DFT results

RPBE run on Ar at the Σ13 (510)[001] symmetric tilt grain boundary in bcc Mo, area per solute atom of 0.76 nm² (remark: only its sign in r2SCAN was checked against measurements) finished: Rice-Wang ΔW_sep per solute, no solute migration to a better surface site after cleavage (< 0 embrittling) = -6.05 eV
r2SCAN run on Ga at the fcc Al Σ5 (310)[001] symmetric tilt GB, area per solute atom of 1.01 nm² (remark: only its sign was checked against measurements) finished: Rice-Wang strengthening energy per solute atom (positive = strengthening, negative = embrittling), solute in its most stable site on either fracture surface = -0.31 eV, change in the Griffith work of interfacial separation due to the solute (most stable site on either fracture surface) = -0.05 J/m2
r2SCAN run on In at the Σ13 (431)[-111] symmetric tilt grain boundary in fcc Cu, area per solute atom of 0.98 nm² (remark: only its sign was checked against measurements) finished: Rice-Wang strengthening energy per solute atom (positive = strengthening, negative = embrittling), solute in its most stable site on either fracture surface = -0.45 eV, change in the Griffith work of interfacial separation due to the solute (most stable site on either fracture surface) = -0.07 J/m2
PBEsol run on N at the Σ5 (001) twist grain boundary in fcc Ir, area per solute atom of 0.74 nm² (remark: only its sign in r2SCAN was checked against measurements) finished: Rice-Wang strengthening energy per solute atom (positive = strengthening, negative = embrittling), solute in its most stable site on either fracture surface = -1.55 eV
r2SCAN run on Ge_Al substitutional defect at the (112) symmetric [1-10]-tilt grain boundary in θ-CuAl2, area per solute atom of 0.83 nm² (remark: not checked against measurements; the fracture surfaces are metastable) finished: Rice-Wang ΔW_sep per solute, no solute migration to a better surface site after cleavage (< 0 embrittling) = -0.43 eV, ΔW_sep (solute at its as-cleaved surface site) = -0.08 J/m2, E_seg^FS (substitutional in bulk CuAl2 → as-cleaved surface site, negative = bound) = -0.47 eV
PBEsol run on Zr at the coincidence interface of Mo(110) with N-terminated TiN(111), one solute atom per 0.98 nm², matched at 14:13 surface cells, rotated by 0.8°, TiN strained by 0.2% and -2.7% (remark: the same calculation in r2SCAN missed its lab check; an idealized interface, with no sites tried inside the TiN; the fracture surfaces are metastable) finished: solute-induced change in the work of separation per solute atom in the Rice-Wang model, solute on the Mo side after fracture (negative = embrittling) = 0.04 eV
r2SCAN run on chlorine at the coincidence-lattice interface between Ru(0001) and the N-terminated (0001) face of WC-type TaN, 1 solute per 1.01 nm², 16:13 surface unit cell match, twist angle 13.9°, TaN strain 2.2% and 2.2% (remark: this method missed its lab check; an idealized interface, with no sites tried inside the TaN; the fracture surfaces are metastable) finished: solute-induced change in the work of separation per solute atom in the Rice-Wang model, solute on the Ru side after fracture (negative = embrittling) = -4.05 eV, change in work of separation per unit area (solute on the Ru fracture surface) = -0.64 J/m2
RPBE run on Ru solute at the Σ7(321)[-111] STGB of fcc Rh, area per solute atom of 0.81 nm² (remark: only its sign in r2SCAN was checked against measurements) finished: Rice-Wang strengthening energy per solute atom (positive = strengthening, negative = embrittling), solute in its most stable site on either fracture surface = -0.04 eV
RPBE run on Cr at the (21-31) TB in hcp Ru, area per solute atom of 0.93 nm² (remark: only its sign in r2SCAN was checked against measurements) finished: Rice-Wang strengthening energy per solute atom (positive = strengthening, negative = embrittling), solute in its most stable site on either fracture surface = 0.06 eV
r2SCAN run on Mg substituting for Mo at the tetragonal MoSi2(110)/Ti-terminated TiN(111) coincidence interface, 1 solute per 0.71 nm², 4:9 surface unit cell match, twist angle 0.1°, TiN strain 0.9% and 0.6% (remark: this method missed its lab check; an idealized interface, with no sites tried inside the TiN; the conductor would break within itself first) finished: Rice-Wang ΔW_sep per solute, solute retained on the cleaved TiN surface (< 0 embrittling) = -0.82 eV, change in work of separation per unit area, solute on the TiN fracture surface = -0.19 J/m2
PBEsol run on F occupying an interstitial site at the coincidence-site-lattice (CSL) interface of tetragonal MoSi2(110) and WC-structured TaN(0001) with N termination, 1 solute per 0.71 nm², 4:9 surface unit cell match, twist angle 0.1°, TaN strain 2.8% and 2.5% (remark: the same calculation in r2SCAN missed its lab check; an idealized interface, with no sites tried inside the TaN; the fracture surfaces are metastable) finished: Rice-Wang ΔW_sep per solute, solute retained on the cleaved MoSi2 surface (< 0 embrittling) = -2.32 eV
RPBE run on C on the Si site at the Si-terminated NiSi2(111)/Si-terminated 3C-SiC(111) coincidence interface, 1 solute per 1.13 nm², 9:13 surface unit cell match, twist angle 13.9°, SiC strain 2.9% and 2.9% (remark: the same calculation in r2SCAN missed its lab check; an idealized interface, with no sites tried inside the SiC; the conductor would break within itself first; includes a transfer of charge that parted faces wouldn't have) finished: Rice-Wang ΔW_sep per solute, solute retained on the cleaved SiC surface (< 0 embrittling) = -0.34 eV
PBEsol run on Ni segregated to the coincidence interface between Cu(111) and C-terminated 3C-SiC(-1-1-1), 1 solute per 0.72 nm², 13:9 surface unit cell match, twist angle 13.9°, SiC strain -1.4% and -1.4% (remark: the same calculation in r2SCAN missed its lab check; an idealized interface, with no sites tried inside the SiC) finished: solute-induced change in the work of separation per solute atom in the Rice-Wang model, solute on the Cu side after fracture (negative = embrittling) = 0.07 eV
r2SCAN run on Ge segregant at the N-terminated Cu(111)/WC-type TaN(0001) coincidence interface, 1 solute per 0.66 nm², 4:3 surface unit cell match, twist angle 30°, TaN strain -0.6% and -0.6% (remark: this method missed its lab check; an idealized interface, with no sites tried inside the TaN; the fracture surfaces are metastable) finished: Rice-Wang ΔW_sep per solute, solute retained on the cleaved TaN surface (< 0 embrittling) = -1.15 eV, change in work of separation per unit area, solute on the TaN fracture surface = -0.28 J/m2
PBEsol run on F at the Σ11 (113)[1-10] symmetric tilt grain boundary of fcc Au, area per solute atom of 0.71 nm² (remark: only its sign in r2SCAN was checked against measurements) finished: Rice-Wang strengthening energy per solute atom (positive = strengthening, negative = embrittling), solute in its most stable site on either fracture surface = -1.34 eV
PBEsol run on C in place of Si at the coincidence-lattice heterointerface of C54 TiSi2(001) and Ta-terminated WC-type TaN(0001), solute coverage of one atom per 1.38 nm², surface unit cells matched 7:19, relative rotation 4.2°, -1.2% and -1.8% strain on TaN, a < b < c setting (remark: the same calculation in r2SCAN missed its lab check; an idealized interface, with no sites tried inside the TaN; a lower, rearranged form on a fracture surface isn't counted; may depend strongly on the coverage; the conductor would break within itself first) finished: Rice-Wang ΔW_sep per solute, solute retained on the cleaved TiSi2 surface (< 0 embrittling) = 0.33 eV
PBEsol run on Ag on the Si site at the (011) twin boundary in MnP-type NiSi, area per solute atom of 0.66 nm² (remark: not checked against measurements) finished: Rice-Wang strengthening energy per solute atom (positive = strengthening, negative = embrittling), solute in its most stable site on either fracture surface = -1.02 eV
r2SCAN run on Sn at the Ir(111)/3C-SiC(111) coincidence interface with Si-terminated SiC, 1 solute per 0.77 nm², 4:3 surface unit cell match, twist angle 30°, SiC strain 1.9% and 1.9% (remark: this method missed its lab check; an idealized interface, with no sites tried inside the SiC; the conductor would break within itself first; includes a transfer of charge that parted faces wouldn't have) finished: Rice-Wang ΔW_sep per solute, solute retained on the cleaved SiC surface (< 0 embrittling) = -1.17 eV, change in work of separation per unit area, solute on the SiC fracture surface = -0.24 J/m2
r2SCAN run on Mg solute at the Rh(111)∥bcc-Ta(110) CSL interface, A = 0.75 nm² per solute, coincidence lattice of 6:5 surface meshes, azimuthal rotation 19.5°, Ta strained by -0.4% and -2.4% (remark: this method missed its lab check; an idealized interface, with no sites tried inside the Ta; the host has moments that may be an artifact; the conductor would break within itself first) finished: solute-induced change in the work of separation per solute atom in the Rice-Wang model, solute on the Ta side after fracture (negative = embrittling) = 0.53 eV, change in work of separation per unit area (solute on the Ta fracture surface) = 0.11 J/m2
rev-vdW-DF2 run on interstitial N at the coincidence interface of B20 CoSi(001) with two sheets of graphene, 0.77 nm² per solute atom, 4:15 coincidence of surface unit cells, 15° in-plane rotation, strain in graphene of 0.8% and -3% (remark: the same calculation in r2SCAN missed its lab check; an idealized interface, with no sites tried inside the graphene; the interface was relaxed in a higher electronic state) finished: Rice-Wang cohesion enhancement per segregant atom on the graphene fracture face (negative values indicate embrittlement) = 4.32 eV
RPBE run on Ag_Ru at the Σ3 (111)[1-10] STGB in CsCl-type RuAl, area per solute atom of 0.62 nm² (remark: not checked against measurements; the fracture surfaces are metastable) finished: Rice-Wang strengthening energy per solute atom (positive = strengthening, negative = embrittling), solute in its most stable site on either fracture surface = -2.24 eV
PBEsol run on In at the coincidence interface of Ru(0001) with β-Si3N4(0001), 1 solute per 1.58 nm², 25:3 surface unit cell match, twist angle 30°, Si3N4 strain 2.6% and 2.6% (remark: the same calculation in r2SCAN missed its lab check; an idealized interface, with no sites tried inside the Si3N4; the fracture surfaces are metastable) finished: solute-induced change in the work of separation per solute atom in the Rice-Wang model, solute on the Ru side after fracture (negative = embrittling) = -1.01 eV
RPBE run on hafnium at the coincidence-lattice interface of copper (111) with the titanium-terminated (111) face of TiN, 1 solute per 0.66 nm², 4:3 surface unit cell match, twist angle 30°, TiN strain -2.4% and -2.4% (remark: the same calculation in r2SCAN missed its lab check; an idealized interface, with no sites tried inside the TiN; the conductor would break within itself first) finished: solute-induced change in the work of separation per solute atom in the Rice-Wang model, solute on the Cu side after fracture (negative = embrittling) = 0.04 eV
rev-vdW-DF2 run on W at the coincidence interface of Ir(111) with two sheets of graphene, one solute atom per 0.83 nm², matched at 13:16 surface cells, rotated by 13.9°, graphene strained by -0.5% and -0.5% (remark: the same calculation in r2SCAN missed its lab check; an idealized interface, with no sites tried inside the graphene) finished: Rice-Wang cohesion enhancement per segregant atom on the graphene fracture face (negative values indicate embrittlement) = 9.59 eV
RPBE run on Si at the coherent interface of Ir(111) with Ru(0001), one solute atom per 0.77 nm², matched at 1:1 surface cells, rotated by 0°, Ru strained by 0.5% and 0.5% (remark: the same calculation in r2SCAN missed its lab check; an idealized interface, with no sites tried inside the Ru; the conductor would break within itself first) finished: solute-induced change in the work of separation per solute atom in the Rice-Wang model, solute on the Ir side after fracture (negative = embrittling) = -0.87 eV
r2SCAN run on Ti-segregated Cu(111)/W(110) coincidence interface, A = 1.11 nm² per solute, coincidence lattice of 10:8 surface meshes, azimuthal rotation 5.3°, W strained by -0.3% and -2.3% (remark: this method missed its lab check; an idealized interface, with no sites tried inside the W; the conductor would break within itself first) finished: solute-induced change in the work of separation per solute atom in the Rice-Wang model, solute on the Cu side after fracture (negative = embrittling) = 0.44 eV, change in work of separation per unit area (solute on the Cu fracture surface) = 0.06 J/m2
r2SCAN run on Ru substituting for Al at the coincidence interface of NiAl(110) with Ru(0001), A = 0.93 nm² per solute, coincidence lattice of 8:15 surface meshes, azimuthal rotation 30°, Ru strained by -0.2% and -2.2% (remark: this method missed its lab check; an idealized interface, with no sites tried inside the Ru; the conductor would break within itself first) finished: Rice-Wang ΔW_sep per solute, solute retained on the cleaved NiAl surface (< 0 embrittling) = 0.18 eV, change in work of separation per unit area, solute on the NiAl fracture surface = 0.03 J/m2
PBEsol run on Ga segregant at the O-terminated Mo(110)/SiO2(0001) coincidence interface (SiO2 as α-quartz), 1 solute per 1.19 nm², 17:6 surface unit cell match, twist angle 4.7°, SiO2 strain -0.9% and -4.3% (remark: the same calculation in r2SCAN missed its lab check; an idealized interface, with no sites tried inside the SiO2; the partner has distorted; the conductor would break within itself first; the fracture surfaces are metastable; the bare oxygen-rich face may have a lower form) finished: solute-induced change in the work of separation per solute atom in the Rice-Wang model, solute on the Mo side after fracture (negative = embrittling) = -1.94 eV